Simulation summary

Crystal & Space group & System & Method & Remark & Result \\
\hline
LaY4N5 & R-3m & under biaxial strain of +2% in the (0001) plane & r2SCAN & - & energy relative to the unstrained structure 12.82 meV per atom; average in-plane stress (σxx + σyy)/2 (tensile > 0) 6.478 GPa \\
IrSi & Pm-3m & - & SevenNet-0 (machine-learned potential) & doubtful: the cell is unstable against strain in DFT & bulk modulus 292 GPa \\
Mo2GaC MAX phase & P63/mmc & -3.6% biaxial strain in the (11-20) plane & r2SCAN & - & mean atomic volume 12.9 Å³/atom \\
ScRh3B & Pm-3m & - & PBEsol & doubtful: the average over energy may be far from the value at the Fermi level itself, and can even change the other way & density of states within about 0.2 eV of the Fermi energy 0.636 states/eV per atom \\
Pt4GeSi & P-6m2 & - & r2SCAN & - & formation energy from the elements -0.32 eV per atom \\
LiBaAs & P-6m2 & - & GW (G0W0@LDA) & - & computed lowest direct band-gap energy E_dir 0.791 eV \\
Ru6GeSi & R-3m & - & LDA & - & mean atomic volume 13.3 Å³/atom \\
Na6ZnCd2 & C2/m & - & PBE & - & bulk modulus 17 GPa \\